Calculated properties

* monoclinic gallium sesquioxide, N–Fe defect pair (N_O–Fe_Ga), defect charge +1, electron spin 5/2, Ga site with 6 bonds to O averaging 2.00 Å plus O site with 3 bonds to Ga averaging 1.87 Å, symmetry close to Cs: PBEsol on HSE06 geometries net spin on all the Fe atoms 4.01 electrons, net spin on all the Ga atoms 0.07 electrons, net spin on all the N atoms 0.13 electrons, net spin on all the O atoms 0.79 electrons